First-principles data

Crystal, Space group, System, Theory, Remark, Volume [Å³ per atom]
In₄PAs₂Sb, R3m, -0.75% biaxial strain in the (0001) plane, PBE, -, 30.1
SbAl₅P₃As₃, Cm, -, PBE, -, 22.8
Ni₅Ge₃, C2/c, -3% biaxial strain in the (100) plane, LAK, -, 12.3
NaAuCl₂, Amm2, -, revPBE, doubtful: it relaxed to a cell whose proportions differ from the given one's by over 8%, 24.4